DFT results

the gas-phase reaction SbH2Ph → SbH + C6H6 by ωB97M(2)//PBE0-D3(BJ) (remark: not checked against measurements) -> ΔH(298 K) of reaction 70.5 kJ mol⁻¹
gas-phase reaction Al(CH2CHCH2)(N(CH3)2)2 → Al(N(CH3)2) + CH3N(CH3)CH2CHCH2 by CCSD(T)//PBE0-D3(BJ) (remark: not checked against measurements) -> enthalpy change for the reaction at 298 K 209.5 kJ mol⁻¹
gas-phase reaction Al(CH3)ClI → Al(CH3)Cl + I by RPBE//PBE0-D3(BJ) (remark: not checked against measurements) -> enthalpy change for the reaction at 298 K 305.9 kJ mol⁻¹
gas-phase conversion of AlH(CH3)2 to AlH(NH2NH)(CH3) via protonolysis by N2H4 with release of CH4 by ωB97M-V//ωB97X-D3(BJ) -> molar reaction enthalpy Δ_rH at T = 298 K -104.4 kJ mol⁻¹, reaction free energy ΔG at 100 °C and 1 bar -90.9 kJ mol⁻¹, reaction free energy ΔG at 200 °C and 1 bar -87.8 kJ mol⁻¹, reaction free energy ΔG at 300 °C and 1 bar -84.7 kJ mol⁻¹, reaction free energy ΔG at 400 °C and 1 bar -81.8 kJ mol⁻¹
the gas-phase reaction RuCpEt(CO)2 + HF → RuCpF(CO)2 + C2H6 by r2SCAN-D4//PBE0-D3(BJ) (remark: not checked against measurements) -> ΔH(298 K) of reaction -20.2 kJ mol⁻¹
the gas-phase ligand exchange MoO2Br2 + Zn(C2H5)2 → MoO2(C2H5)Br + Zn(C2H5)Br by r2SCAN-D4//ωB97X-D3(BJ) (remark: not checked against measurements) -> molar reaction enthalpy Δ_rH at T = 298 K -56.1 kJ mol⁻¹
oxidative addition reaction Ru(C6H6) + NH3 → RuH(C6H6)(NH2) in the gas phase by CCSD(T)//ωB97X-D3(BJ) (ωB97X-V for some structures) (remark: the same calculation in ωB97M-V missed its lab check on transition metals' reaction enthalpies) -> molar reaction enthalpy Δ_rH at T = 298 K -183.1 kJ mol⁻¹
gas-phase reaction Al(CH3CH(CH2)CH3)2(EtCp) → Al(CH3CH(CH2)CH3)(EtCp)(CH3) + CH3CHCH2 by r2SCAN+rVV10//PBE0-D3(BJ) (remark: not checked against measurements) -> enthalpy change for the reaction at 298 K 83.2 kJ mol⁻¹